Computed values

When Mg6TeS5 in Pm is calculated with PBEsol, the hole effective mass m$_{h}$* harmonically averaged over directions is 0.575 m_0, the G$_{VRH}$ is 16.13 GPa, the VRH Young's modulus is 43.89 GPa, the highest Γ-point phonon frequency of the simulation cell is 370.6 1/cm, the mixing enthalpy with respect to R3m MgS and R3m MgTe is 31.13 meV per atom and the isotropic Poisson ratio (VRH) is 0.360.
When In$_{2}$Ni in I4/mcm (at the lattice parameters of IrIn$_{2}$) is calculated with HSE06, the calculated band gap E$_{g}$ is 0.00 eV.